Simulation summary

Hf3TiN (Pm-3m)
functional: r2SCAN
E$_f$: -0.77 eV/atom

Pt2As (C2/m)
functional: r2SCAN
ρλ figure of merit along the worst transport axis: 16.5 ×10⁻¹⁶ Ω m²